Within r2SCAN, cubic antiperovskite Mn$_3$CuN is found to have a net magnetization μ₀M with unconstrained spin directions of 1.22 T and a stabilization energy of the lowest collinear or noncollinear state relative to the ferromagnet of 45 meV per magnetic atom.